Y₂Ir₆Ga₉ (P6/mmm)
functional: r2SCAN
density: 10.69 g/cm³
energy above competing phases: 186 meV/atom
cohesive energy: 5.01 eV/atom
states at Fermi level: 0.62 per eV per atom

Zr₃Al₄C₆ (R3̄m)
functional: r2SCAN
density: 4.76 g/cm³
energy above competing phases: 33 meV/atom
cohesive energy: 6.52 eV/atom
states at Fermi level: 0.15 per eV per atom

HgBeTe2 (I-42d)
functional: r2SCAN+rVV10
density: 6.97 g/cm³
energy above competing phases: 13 meV/atom
cohesive energy: 2.71 eV/atom

Co₈(HPO₂Cl)(H₂PO₂)₇Cl₈·8H₂O (P1)
functional: r2SCAN+U+rVV10
density: 2.55 g/cm³
energy above competing phases: 31 meV/atom

NiTi₂S₄ (C2/m)
functional: r2SCAN
density: 4.12 g/cm³
energy above competing phases: 8 meV/atom
cohesive energy: 5.03 eV/atom
states at Fermi level: 0.32 per eV per atom

Zr (Fm-3m)
functional: r2SCAN
density: 6.49 g/cm³
energy above competing phases: 70 meV/atom
cohesive energy: 5.62 eV/atom
states at Fermi level: 1.43 per eV per atom
measured: Zr (P63/mmc): density 6.506 g/cm³ (at STP), cohesive energy 6.316 eV per atom (sublimation energy)

2H-MoS2 (P63/mmc)
functional: r2SCAN+rVV10
density: 4.86 g/cm³
energy above competing phases: 5 meV/atom
cohesive energy: 5.04 eV/atom
measured: density 5060 kg/m³, or 5.06 g/cm³ (hexagonal, 298 K), cohesive energy 5.13 eV per atom (heats of formation)

HfZn (Pm3̄m)
functional: PBEsol
density: 11.73 g/cm³
energy above competing phases: 1 meV/atom
states at Fermi level: 0.22 per eV per atom

Mo2GeN (P63/mmc)
functional: r2SCAN
density: 9.01 g/cm³
energy above competing phases: 302 meV/atom
cohesive energy: 5.03 eV/atom
states at Fermi level: 0.79 per eV per atom

Ga2Si2O7 (C2/m)
functional: r2SCAN
density: 4.47 g/cm³
energy above competing phases: 60 meV/atom
cohesive energy: 5.71 eV/atom

gillespite (BaFeSi₄O₁₀)
functional: r2SCAN+U
density: 3.35 g/cm³
energy above competing phases: -1 meV/atom
measured: density 3.4 g/cm³ (gillespite, X-ray density)

La₃GdW₆O₂₃S (P1)
functional: r2SCAN
density: 6.65 g/cm³
energy above competing phases: 29 meV/atom
cohesive energy: 6.65 eV/atom

FeSi₁₅H₁₄ (P1)
functional: r2SCAN
density: 1.85 g/cm³
energy above competing phases: 89 meV/atom
cohesive energy: 3.52 eV/atom

Cs₂Zr₉Ru₁₂Al₅As₂ (P4̄m2)
functional: r2SCAN
density: 7.44 g/cm³
energy above competing phases: 57 meV/atom
cohesive energy: 5.78 eV/atom
states at Fermi level: 0.66 per eV per atom

KV₃Te₃ (P1̄)
functional: r2SCAN+rVV10
density: 5.26 g/cm³
energy above competing phases: 16 meV/atom
cohesive energy: 4.01 eV/atom

Gd₈V₇O₂₄ (P1̄)
functional: r2SCAN+U
density: 7.27 g/cm³
energy above competing phases: 29 meV/atom

Zr5Al13Ge2 (I-4)
functional: r2SCAN
density: 4.59 g/cm³
energy above competing phases: 27 meV/atom
cohesive energy: 4.64 eV/atom
states at Fermi level: 0.28 per eV per atom

CuAlBPN₄ (I4̄)
functional: r2SCAN
density: 4.53 g/cm³
cohesive energy: 5.25 eV/atom

Ta₂TcB₂ (Pnnm)
functional: r2SCAN
density: 13.48 g/cm³
energy above competing phases: 39 meV/atom
cohesive energy: 7.64 eV/atom
states at Fermi level: 0.31 per eV per atom

Ba12Pd23B (P3m1)
functional: r2SCAN
density: 8.60 g/cm³
energy above competing phases: 33 meV/atom
cohesive energy: 4.07 eV/atom
states at Fermi level: 0.19 per eV per atom

CaNi₈Zn₄ (I4/mmm)
functional: r2SCAN
density: 7.81 g/cm³
energy above competing phases: 50 meV/atom
cohesive energy: 3.62 eV/atom
states at Fermi level: 0.78 per eV per atom

Cs₃SbO₃ (P2₁3)
functional: r2SCAN+rVV10
density: 5.05 g/cm³
energy above competing phases: -109 meV/atom
cohesive energy: 3.66 eV/atom

W₄B₃ (C2/m)
functional: r2SCAN
density: 15.84 g/cm³
energy above competing phases: 106 meV/atom
cohesive energy: 7.43 eV/atom
states at Fermi level: 0.45 per eV per atom

BaCuGeO (P4/nmm)
functional: r2SCAN+rVV10
density: 5.57 g/cm³
energy above competing phases: 427 meV/atom
cohesive energy: 4.35 eV/atom
states at Fermi level: 0.66 per eV per atom

ZrAl2Si (I4/mmm)
functional: r2SCAN
density: 4.32 g/cm³
energy above competing phases: 43 meV/atom
cohesive energy: 4.86 eV/atom
states at Fermi level: 0.41 per eV per atom

ScTiRu4Al4 (Cmmm)
functional: r2SCAN
density: 6.97 g/cm³
energy above competing phases: 14 meV/atom
cohesive energy: 5.59 eV/atom
states at Fermi level: 0.37 per eV per atom

GdSc₂₂CrTe₁₂Se₂₄ (Pmm2)
functional: r2SCAN+rVV10
density: 4.81 g/cm³
energy above competing phases: 48 meV/atom
cohesive energy: 4.98 eV/atom

RuZn3 (P63/mmc)
functional: r2SCAN
density: 9.21 g/cm³
cohesive energy: 2.81 eV/atom
states at Fermi level: 0.388 per eV per atom

LiNb₈O₁₁ (P3̄m1)
functional: r2SCAN
density: 6.06 g/cm³
energy above competing phases: 309 meV/atom
cohesive energy: 6.39 eV/atom
states at Fermi level: 0.34 per eV per atom

Na₄W₁₁Si₁₈ (I4/mmm)
functional: r2SCAN+rVV10
density: 8.46 g/cm³
energy above competing phases: 66 meV/atom
cohesive energy: 5.77 eV/atom
states at Fermi level: 0.21 per eV per atom

Ni₄MnRe₂As₄TeO₂₆ (P3)
functional: r2SCAN+U+rVV10
density: 5.96 g/cm³

Ni₆As₇ (P6̄m2)
functional: r2SCAN
density: 7.50 g/cm³
energy above competing phases: 40 meV/atom
cohesive energy: 3.95 eV/atom
states at Fermi level: 0.46 per eV per atom